When the 180° domain wall on (31-40) in wurtzite AlN (an IDB* with a kink every 3½ cells, whose step moves those kinks, at +4% biaxial strain across the polar axis) is calculated with DFT (r2SCAN) (remark: not checked against measurements), the wall energy is 221.6 mJ/m², the barrier for the whole wall to move one step is 95.9 mJ/m² and the change in polarization across the wall is 232.7 μC/cm².
We ran TASK on Au3Cd [No. 221] (remark: not checked against measurements) and found that its product ρλ of resistivity and mean free path (constant mean free path) is 8.67 ×10⁻¹⁶ Ω m².
When the isolated neutral Ti–V diatomic system (most stable electronic state found, E = 0 for the dissociated atoms) is calculated with scalar-relativistic ωB97M-V (remark: not checked against measurements), the interaction energy (1.1 Å apart) is 34.14 eV, the interaction energy (1.2 Å apart) is 19.30 eV, the interaction energy (1.3 Å apart) is 10.23 eV, the interaction energy (1.4 Å apart) is 4.725 eV, the interaction energy (1.5 Å apart) is 1.694 eV and the interaction energy (1.6 Å apart) is 0.264 eV.
When a B-on-O substitution in ordered Hf0.5Zr0.5O2 [No. 65] (Wyckoff 4j, CN = 2 (Hf) + 1 (Zr), ⟨d⟩ = 2.10 Å) is calculated with DFT (r2SCAN), the Bader charge of the B atom (defect charge +5) is 2.41 e, the Bader charge of the B atom (defect charge +3) is 1.26 e and the Bader charge of the B atom (defect charge -3) is -1.81 e.
We ran HSE06 on r2SCAN geometries on a Ga atom (bonded to 4 O; 2.86 Å from the defect) at an O vacancy holding two H (charge +2; as one H on metal and a hydroxyl; the missing O was bonded to 3 In; nearest metals In at 2.0 Å, In at 2.1 Å, In at 2.3 Å, Zn at 3.1 Å and In at 3.2 Å) in non-crystalline InGaZnO4 (remark: such values missed their lab check; a learned potential made the glass) and found that its quadrupole coupling C_Q of ⁷¹Ga is -19.4 MHz.
When the gas-phase dissociation SnBr3I → SnBr2I + Br is calculated with ωB97M-V//ωB97X-D3(BJ) (remark: not checked against measurements), the bond dissociation energy at 0 K is 2.85 eV.
When the aqueous conversion of [Fe(C6H4O2)(OH)(H2O)3] (distorted octahedral, sextet, ligand bound by 2 phenolic O) to [Fe(C6H5O2)(OH)2(H2O)2] (octahedral, sextet, ligand bound by 1 phenolic O and 1 phenolic OH, protonated at coordinated phenolic O) (balanced by liquid water; ligand, in any protonation state: catecholate) is calculated with LC-ωPBE-D3(BJ)/SMD//B3LYP-D4 with no outer waters (remark: not checked against measurements), the standard Gibbs energy change at 25 °C is 14.6 kJ/mol.
When CHOH(ads) → COH(ads) + H(ads) on Al-terminated γ-TiAl(110) is calculated with harmonic transition-state theory on r2SCAN+rVV10//rev-vdW-DF2 (remark: the same calculation in rev-vdW-DF2 missed its lab check on barriers; the slab's lower magnetic state isn't used), the log10 of the forward rate constant in s⁻¹ (200 °C) is 11.1, the log10 of the forward rate constant in s⁻¹ (300 °C) is 11.5, the log10 of the forward rate constant in s⁻¹ (400 °C) is 11.7 and the log10 of the backward rate constant in s⁻¹ (300 °C, per site at unit coverages) is 5.3.
We ran r2SCAN-D4/SMD//B3LYP-D4 with 12 explicit outer waters on the aqueous-phase conversion of [Bi(H2O)8]³⁺ to [Bi(C3H4N2)(OH)(H2O)5]²⁺ by uptake of C3H3N2⁻ and loss of 2 H2O (ligand, in any protonation state: imidazole) (remark: the same calculation in ωB97M-V/SMD missed its lab check; the method's mean absolute error on like measurements is 1.9 log units) and found that its log10 of the binding constant at 25 °C is 15.7.
When the gas-phase dissociative ionization e⁻ + MgEtCl → MgEt + Cl⁺ + 2 e⁻ is calculated with B2GP-PLYP-D3(BJ)//ωB97X-D3(BJ) (remark: not checked against measurements), the thermochemical threshold energy at 0 K is 17.70 eV.
When SiHCl* → SiCl* + H* on Co(0001) is calculated with harmonic transition-state theory on rev-vdW-DF2 (remark: this method missed its lab check on barriers; the path may rise further; only an estimate, as no saddle converged; further bonds break past the saddle), the log10 of the forward rate constant in s⁻¹ (200 °C) is 9.3, the log10 of the forward rate constant in s⁻¹ (300 °C) is 10.0, the log10 of the forward rate constant in s⁻¹ (400 °C) is 10.4 and the log10 of the backward rate constant in s⁻¹ (300 °C, per site at unit coverages) is 4.7.
When the reaction O-H* + MoCl5 → O-MoCl4* + HCl at a full inhibitor layer of butylphosphonic acid (bound by BuPO3H2 + OH* → PC4H10O3* + H2O; 3.4 per nm²) on amorphous TiO2 with 4.1 OH per nm² (1.46 nm² cell) is calculated with HSE06-D3(BJ)//r2SCAN+rVV10 (remark: not checked against measurements; from a constrained structure, not a true saddle; one patch of a glass that a learned potential made), the transition-state energy (relative to the separated reactants) is 1.78 eV, the activation barrier (from the adsorbed state) is 2.69 eV and the shift of the transition-state energy by the inhibitor (inhibited less uninhibited surface, each at its best site) is 2.90 eV.